First-principles data

| Crystal | Space group | Case | Theory | Remark | ΔE_sub [eV] |
|---|---|---|---|---|---|
| Au7Ga4Y3 | P-1 | silicon on the gallium site (5-fold site), 1 in 8 | DFT-r2SCAN | - | 0.14 |
| Zr2TiNbN4 | P4mm | Cl substituting for N (next to 4 Nb, 1 Ti and 1 Zr), 1 in 16 | MS-PBEl | doubtful: it includes the strain energy of another functional's geometry | 4.29 |
| Al2Mo3W3 | Pmm2 | hafnium on the tungsten site (site 1 of 2), 1 in 12 | DFT-r2SCAN | - | -0.11 |
| chalcopyrite zinc tin antimonide | - | tantalum on the zinc site, 1 in 8 | DFT-PBEsol | - | 2.71 |
| Ag3SbSe3 | R-3 | P substituting for Sb, 1 in 4 | SCAN+rVV10 | doubtful: it includes the strain energy of another functional's geometry | 1.37 |
| CuC4NH3I | P-1 | Au substituting for Cu, 1 in 4 | DFT (LDA) | doubtful: it includes the strain energy of another functional's geometry | 0.93 |
| Cs2P2Pt | C2/c | carbon on the phosphorus site, 1 in 12 | SOGGA11 | doubtful: it includes the strain energy of another functional's geometry | 3.39 |
| barium silicide | P6/mmm | tungsten on the silicon site, 1 in 24 | WC | doubtful: it includes the strain energy of another functional's geometry | 2.03 |